compound, symmetry, case, theory, remark, surface energy [J/m2]
FeB-type TiSi(100) slab, -, film thickness 9.8 Å, DFT (r2SCAN), doubtful: it includes the strain energy of another functional's geometry, 2.4
SnSi2CGe2, Cm, "(010) surface, 5.5 Å film", r2SCAN+D3(BJ), doubtful: it includes the strain energy of another functional's geometry, 1.1
ordered W0.8Mo0.2(0001) slab, R-3m, film thickness 13.6 Å, AM05, doubtful: it includes the strain energy of another functional's geometry, 4.1
vacancy-ordered double perovskite Cs2WCl6(111) slab, -, film thickness 6.1 Å, MACE-MPA-0 (machine-learned potential), -, 0.1
In2GaAsSb2(11-20) slab, P3m1, film thickness 6.6 Å, DFT-PBE, doubtful: it includes the strain energy of another functional's geometry, 0.4
GaAlO3(11-20) slab, R3c, film thickness 9.8 Å, DFT-PBE, doubtful: it includes the strain energy of another functional's geometry, 1.6
NaInTe2(101) slab, I4/mcm, film thickness 5.4 Å, DFT-PBEsol, -, 0.2
Cu2InAlO4(11-20) slab, R-3m, film thickness 4.6 Å, DFT (r2SCAN), doubtful: it includes the strain energy of another functional's geometry, 1.1
FeNiB2(010) slab, Pmn21, film thickness 15.6 Å, DFT-PBE, doubtful, 2.4
CsCl-type FeCo(110) slab, -, film thickness 7.9 Å, DFT-PBEsol, -, 2.7
Fe2PtNi(110) slab, Pmmm, film thickness 6.3 Å, optB88-vdW, doubtful: it includes the strain energy of another functional's geometry, 2.3
NaCl-type YS(001) slab, -, film thickness 8.3 Å, r2SCAN+rVV10, doubtful: it includes the strain energy of another functional's geometry, 0.8
BaCaGa4P4, P-3m1, "(11-20) surface, 3.9 Å film", optB88-vdW, doubtful: it includes the strain energy of another functional's geometry, 0.7
E-phase TiNiSi(010) slab, -, film thickness 3.7 Å, DFT-PBE, -, 2.2
D023 ZrAl3, I4/mmm, "(100) surface, 8.0 Å film", DFT (r2SCAN), -, 1.8
PbGe(11-20) slab, R-3m, film thickness 3.4 Å, DFT (LDA), -, 0.6
ScNi2Si2(100) slab, I4/mmm, film thickness 7.6 Å, DFT-PBE, -, 1.9
YNbO4(001) slab, P21, film thickness 10.6 Å, DFT-PBE, doubtful: it includes the strain energy of another functional's geometry, 1.7
RbAlO2(010) slab, Pna21, film thickness 8.0 Å, DFT-PBE, -, 1.0
Cu2CdSn, P-6m2, "(11-20) surface, 6.3 Å film", DFT-PBEsol, doubtful: it includes the strain energy of another functional's geometry, 0.9
rock-salt SnSe, Fm-3m, "(001) surface, 9.0 Å film", LAK, doubtful: it includes the strain energy of another functional's geometry, 0.2
merenskyite (PdTe2), -, "(10-10) face, film thickness 7.1 Å", DFT-PBE, -, 0.3
MgTe, F-43m, "(110) surface, 4.6 Å film", DFT (r2SCAN), -, 0.3
Co3Pd(100) slab, Imm2, film thickness 6.4 Å, MEAM (force field), -, 2.2